Computed values

## zinc blende Al0.67Sc0.33N doped with 8.33% In on the cation sites, fully relaxed, single Al28Sc16In4N48 SQS
r2SCAN+rVV10 results
Bader charge of Al (average): 2.48 e
Bader charge of Sc (average): 1.87 e
Bader charge of In (average): 1.48 e
Bader charge of N (average): -2.19 e

## ferroelectric o-phase (Pca21) Hf0.5Zr0.5O2 (001) layer between two grounded Ir (111) contacts, idealized single-domain stack with sharp interfaces, ordered alloy film of 8 cation planes, its in-plane lattice imposed on cubic close-packed Ir, polarization taken as the change from cubic fluorite
r2SCAN+rVV10 results
remark: not checked against measurements; the electrode is strained by up to 6.7%
electric field across the film thickness (negative when opposing the polarisation): 0.6 MV/cm